## hexagonal lanthana, Y–vacancy complex (Y(La)–V(O)), charge +1, spin 1/2, on the O site with 6 La at a mean 2.73 Å, about Cs symmetry, nucleus: La with 6 O at 2.31 to 2.76 Å, 3.89 Å from the atom with the most spin, mean of 2 alike
PBEsol on HSE06 geometries results
integrated spin magnetization in the atom's Voronoi volume: 0.118 electrons

## m-hafnia, Ba–H complex (Ba(Hf)–H(i)), charge 0, spin 1/2, about C1 symmetry, nucleus: Hf with 7 O at 1.98 to 2.35 Å, 2.28 Å from the atom with the most spin
DD-PBE0 on HSE06 geometries results
remark: this charge is never the stable one
integrated spin magnetization in the atom's Voronoi volume: -0.012 electrons

## 4H-SiC (P63mc), Ti on Si's site next to interstitial N, 4H polytype, charge 0, spin 1/2, on the quasi-cubic site of Si, about Cs symmetry, nucleus: C with 4 Si at 1.85 to 1.90 Å, 2.56 Å from the atom with the most spin, mean of 2 alike
r2SCAN on HSE06 geometries results
integrated spin magnetization in the atom's Voronoi volume: 0.034 electrons

## germanium-I, Fe interstitial (Fe(i)), at the measured lattice, charge +1, spin 3/2, about C3v symmetry, nucleus: Ge with 4 Ge at 2.45 to 2.53 Å and 1 Fe at 2.79 Å, 2.79 Å from the atom with the most spin, mean of 3 alike
r2SCAN on HSE06 geometries results
integrated spin magnetization in the atom's Voronoi volume: 0.009 electrons

## beta-silicon nitride (P63/m), Ir interstitial (Ir(i)), charge +2, spin 1/2, about Ci symmetry, nucleus: Si with 4 N at 1.72 to 1.81 Å, 3.45 Å from the atom with the most spin, mean of 2 alike
PBEsol on HSE06 geometries results
integrated spin magnetization in the atom's Voronoi volume: 0.000 electrons

## wurtzite GaN (P63mc), Li on Ga's site next to P on N's site, charge +1, spin 1/2, about C1 symmetry, nucleus: P with 1 N at 1.75 Å, 1 Li at 2.28 Å and 2 Ga at 2.32 to 2.33 Å, part of the defect and with the most spin
DD-PBE0 on HSE06 geometries results
remark: this charge is never the stable one
integrated spin magnetization in the atom's Voronoi volume: 0.454 electrons

## diamond cubic Si (Fd-3m), Sn on Si's site next to interstitial Ni, charge +1, spin 1/2, about Cs symmetry, nucleus: Si with 1 Ni at 2.26 Å and 4 Si at 2.34 to 2.47 Å, 2.26 Å from the atom with the most spin
PBEsol on HSE06 geometries results
remark: sensitive to the k-mesh
integrated spin magnetization in the atom's Voronoi volume: 0.038 electrons

## monoclinic zirconium dioxide (P21/c), Sr–Ta complex (Sr(Zr)–Ta(Zr)), charge 0, spin 1/2, about C1 symmetry, nucleus: Sr with 7 O at 2.33 to 2.47 Å, part of the defect, 2.38 Å from the atom with the most spin
HSE results
remark: this charge is never the stable one
integrated spin magnetization in the atom's Voronoi volume: 0.017 electrons
integrated s spin density inside the atomic PAW sphere: 0.007 electrons
PAW-sphere p spin population of the atom: 0.009 electrons
integrated d spin density inside the atomic PAW sphere: 0.009 electrons
f-orbital spin population in the atom's PAW sphere: 0.002 electrons

## ordered Hf0.5Zr0.5O2 (Pc), W–Y complex (W(Hf)–Y(Hf)), polar orthorhombic phase, Hf and Zr in alternate (001) planes, charge -1, spin 1, about C1 symmetry, nucleus: Zr with 7 O at 2.04 to 2.31 Å, 3.43 Å from the atom with the most spin
HSE results
integrated spin magnetization in the atom's Voronoi volume: 0.006 electrons
integrated s spin density inside the atomic PAW sphere: 0.001 electrons
integrated d spin density inside the atomic PAW sphere: 0.004 electrons

## zircon-type hafnium orthosilicate, F–H complex (F(O)–H(i)), charge -1, spin 1/2, about C1 symmetry, nucleus: Si with 1 H at 1.47 Å, 3 O at 1.65 to 1.67 Å and 1 F at 1.98 Å, 3.59 Å from the atom with the most spin
DD-PBE0 on HSE06 geometries results
remark: this charge is never the stable one
integrated spin magnetization in the atom's Voronoi volume: 0.019 electrons